Computed values

At the HSE06@PBE level, Na2CO3 (space group P63/mmc) shows a calculated bandgap energy of 5.0 eV.